Simulation summary

1. HfSb2SrTe2 (space group P4mm, #99): r²SCAN (remark: without LO-TO splitting) ω_max(Γ) 144 cm⁻¹